First-principles data

According to PBE+D3(BJ), HfPtSe2Te2 (space group No. 6) (ε_biax = -4.5% in the (100) plane, all other strains zero) has a mean distance to the nearest neighbour of 2.614 Å, a shortest distance from Pt to its first shell of neighbours of 2.561 Å and a longest distance from Pt to its first shell of neighbours of 2.809 Å.

According to DFT (PBEsol), TiHf (space group No. 25) has an energy of formation of 0.01 eV per atom.

At the optB88-vdW level, Mg3SSe2 (space group No. 119) shows a shear modulus (Hill average) of 17.90 GPa, a Young's modulus (Hill average) of 47.99 GPa, an elastic constant C11 of 79.12 GPa, an elastic constant C12 of 27.99 GPa and an elastic constant C13 of 43.59 GPa.

According to PET-OMAD-S+D3(BJ) (machine-learned potential), Ga2ScAlO6 (space group No. 1) (ε_biax = +0.5% in the (100) plane) has a volume of 10.6 Å³ per atom.